InGaAlP$_{3}$ (space group Imm2, orthorhombic), +2% (001) biaxial strain, out-of-plane dimension fixed; DFT (PBE) (remark: doubtful); one-third of the trace of the high-frequency dielectric tensor: 10.40; n$_{avg}$ (long-wavelength limit, mean over directions): 3.224
TiMoN$_{2}$ (space group P-3m1, trigonal); PET-OMat-S (machine-learned potential) (remark: without LO-TO splitting); ω$_{max}$(Γ): 563 1/cm